First-principles data

DFT (r2SCAN) run on tungsten substituted for silicon at the (110) twin boundary in MnP-structured NiSi, 1.47 solute atoms per nm² (remark: not checked against measurements) finished: segregation energy from the same sort of site in bulk NiSi (negative if bound) at the most stable site = -1.41 eV